Simulation summary

amorphous SiO$_2$ dried to 1.4 free OH per nm², with strained Si atoms exposed, reaction SiH4 → SiH3* + H*, 1.45 nm² cell by HSE06-D3(BJ)//r2SCAN+rVV10 (remark: r2SCAN+rVV10 missed its lab check on barriers; one patch of a glass that a learned potential made; the slab has a lower form) -> activation barrier (from the adsorbed state) 0.38 eV, transition-state energy (relative to the separated reactants) -0.02 eV
otherwise H-terminated Si(001)-(2×1) with rebonded SB steps, reaction GeH4(g) → GeH3* + H* (dissociative adsorption) at two neighbouring rebonded atoms at a step's foot (bare Ge and bare Ge), 4.73 nm² cell by rev-vdW-DF2//r2SCAN+rVV10 (remark: r2SCAN+rVV10 missed its lab check on barriers) -> activation barrier (from the adsorbed state) 0.14 eV, transition-state energy (relative to the separated reactants) -0.31 eV, reverse barrier 1.66 eV
clean (0001) facet of Ru, reaction NH3 → NH2* + H*, 1.01 nm² cell by RPBE//r2SCAN+rVV10 (remark: r2SCAN+rVV10 missed its lab check on barriers) -> activation barrier (from the adsorbed state) 1.35 eV, transition-state energy (relative to the separated reactants) 0.72 eV
amorphous HfO$_2$ with 6.7 OH per 100 Å² of surface, reaction O-H* + SnCl4 → O-SnCl3* + HCl, 1.19 nm² cell by ωB97M-V//r2SCAN+rVV10 (remark: r2SCAN+rVV10 missed its lab check on barriers; a lower path may exist; one patch of a glass that a learned potential made; the saddle may be that of another motion) -> activation barrier (from the adsorbed state) 1.55 eV, transition-state energy (relative to the separated reactants) -0.64 eV